According to r²SCAN+rVV10, Y₂ZnSe₄ in Fd3̄m has a formation enthalpy of -1.8 eV/atom.

At the r²SCAN+rVV10 level, Y₃Bi₂Se in P3̄m1 shows a formation enthalpy of -1.4 eV/atom.

At the r²SCAN level, CuPt₂Te₂ in R3̄m shows a formation enthalpy of -0.2 eV/atom.

At the r²SCAN level, zinc tin phosphide in P4̄2c shows a formation enthalpy of -0.3 eV/atom. As measured, ZnSnP2 (I-42d) has a formation enthalpy of -86.6 kJ/mol.

According to HSE06+D3, Cs2MgGeTe2Se2 in Cc has a formation enthalpy of -1.0 eV/atom.

According to r²SCAN+U, LiMg2AlV4O8 in I4/mmm has a formation enthalpy of -2.6 eV/atom.

According to r²SCAN, Th₅AgIn₂ in I4/mcm has a formation enthalpy of -0.2 eV/atom.

At the PBEsol level, Ba₅Zr₄O₁₂ in I4/mmm shows a formation enthalpy of -3.2 eV/atom.

According to r²SCAN, Pd₂SiSb in P2₁/m has a formation enthalpy of -0.4 eV/atom.

According to r²SCAN+rVV10, Tl₃Zr₄Te₅ in P6̄m2 (nonmagnetic calculation) has a formation enthalpy of -0.8 eV/atom.

According to r²SCAN, Fe₂PtB in Cmcm has a formation enthalpy of -0.2 eV/atom.

According to r²SCAN, Pt₈Cu in I4/mmm has a formation enthalpy of -0.1 eV/atom.

At the r²SCAN level, InAl3N4 in Cm shows a formation enthalpy of -1.2 eV/atom.

According to r²SCAN, Ca9Ir in P-3m1 has a formation enthalpy of 0.0 eV/atom.

At the r²SCAN+rVV10 level, PbSnTe2 in P4/m shows a formation enthalpy of -0.3 eV/atom.

At the r²SCAN level, Ta₅C₄H in I4/m shows a formation enthalpy of -0.6 eV/atom.